Within r²SCAN, La2Pd3InGa4 (P-4m2) (remark: metallic, and in good metals electrons carry most of the heat) is found to have a bulk over shear modulus of 3.23, a longitudinal sound speed of 4.15 km/s, a transverse sound speed of 1.94 km/s, a mean sound speed of 2.19 km/s, a Debye temperature of 238 K and a minimum lattice thermal conductivity of 0.60 W/(m K).
Ca2BiIrO6 (P2_1/c) was studied in r²SCAN, where its nearest neighbours (Ir–O) equals 1.97 Å, its nearest neighbours (Bi–O) equals 2.28 Å and its nearest neighbours (Ca–O) equals 2.33 Å.
Within r²SCAN, SrRh4Zn8 (I4/mmm) is found to have an electrons per atom (filled shells, Rh 4d) of 8.8, a band centre from the Fermi level (filled shells, Rh 4d) of -2.28 eV, an electrons per atom (filled shells, Zn 3d) of 10 and a band centre from the Fermi level (filled shells, Zn 3d) of -7.35 eV.
Gd3Ni8Al (P6_3/mmc) was studied in r²SCAN, where its volume equals 15 Å³/atom.